monoclinic Sn2Ge7C3 [Cm, no. 8], neutral vacant germanium site (site 2 of 7), simulation box of 48 atoms
functional: r²SCAN
density of states within about 0.4 eV of the Fermi level: 0.145 states/eV per atom

Sr2GdO4 [Pbam], (100) surface, 15.3 Å film
functional: HISS
magnetic moment: 0.86 μB/atom